Calculated properties

Task: estimate the DFT (PBE) result for a neutral vacancy on the Al sublattice (site 3 of 3) in ordered Ga0.25Al0.75P0.75As0.25 (Pmm2) (supercell of 32 atoms) (remark: doubtful: the cell, or its vacuum, may be too small for this result).
Answer: average nearest-neighbor outward relaxation at the defect site 0.352 Å and maximum host-atom displacement 0.869 Å

Q: What does DFT (PBEsol) give for a neutral vacancy on the Si sublattice (site 13 of 15) in ordered Ge0.0625Si0.9375 (P3m1) (supercell of 48 atoms)?
A: The average nearest-neighbor outward relaxation at the defect site is -0.349 Å and the maximum host-atom displacement is 0.636 Å.

Q: What does DFT (PBE) give for a neutral O vacancy (next to 2 Zr) in Ba2ZrHfO6 (P4/mmm) (30-atom cell)?
A: The average nearest-neighbor outward relaxation at the defect site is 0.024 Å and the maximum host-atom displacement is 0.052 Å.

Task: estimate the DFT (PBEsol) result for a neutral Al vacancy in CoAgAl2 (P4/mmm) (32-atom cell).
Answer: average nearest-neighbor outward relaxation at the defect site 0.052 Å and maximum host-atom displacement 0.136 Å

Q: What does DFT (PBE) give for a neutral vacancy on the Si sublattice (next to 3 Ge and 1 Si) in ordered Ge0.25Si0.75 (P3m1) ((0001)-oriented, in-plane biaxial strain of -1.5%, supercell size 36 atoms)?
A: The average nearest-neighbor outward relaxation at the defect site is -0.246 Å and the maximum host-atom displacement is 0.296 Å.

Task: estimate the rev-vdW-DF2 result for a neutral W vacancy in WMoSTe3 (P3m1) (24-atom cell).
Answer: average nearest-neighbor outward relaxation at the defect site 0.000 Å and maximum host-atom displacement 0.365 Å

Task: estimate the r2SCAN meta-GGA result for a neutral Li-on-Mg antisite defect in half-Heusler MgLiAs (supercell of 48 atoms).
Answer: average nearest-neighbor outward relaxation at the defect site 0.022 Å and maximum host-atom displacement 0.077 Å

Q: What does rev-vdW-DF2 give for a neutral Te-on-W antisite (next to 6 Se) in WSeTe (P-6m2) (36-atom cell)?
A: The average nearest-neighbor outward relaxation at the defect site is 0.221 Å and the maximum host-atom displacement is 0.284 Å.

Task: estimate the DFT (PBEsol) result for a neutral vacancy on the Ti sublattice in Ti2BSn (P63/mmc) (supercell of 32 atoms).
Answer: average nearest-neighbor outward relaxation at the defect site -0.107 Å and maximum host-atom displacement 0.107 Å

Task: estimate the r2SCAN meta-GGA result for a neutral vacancy on the As sublattice (site 2 of 5) in In7P2As5 (R3m) (supercell of 42 atoms).
Answer: average nearest-neighbor outward relaxation at the defect site -0.311 Å and maximum host-atom displacement 0.344 Å

Task: estimate the DFT (PBE) result for a neutral Ba-on-Zr antisite defect in barium zirconate (BaZrO3) (Cmmm) ((110)-oriented, in-plane biaxial strain of +0.8%, supercell size 30 atoms).
Answer: average nearest-neighbor outward relaxation at the defect site 0.233 Å and maximum host-atom displacement 1.425 Å

Q: What does DFT (PBEsol) give for a neutral vacancy on the Al sublattice (next to 1 N and 3 O) in Al3NO3 (R-3m) (supercell of 28 atoms)?
A: The average nearest-neighbor outward relaxation at the defect site is 0.122 Å and the maximum host-atom displacement is 0.128 Å.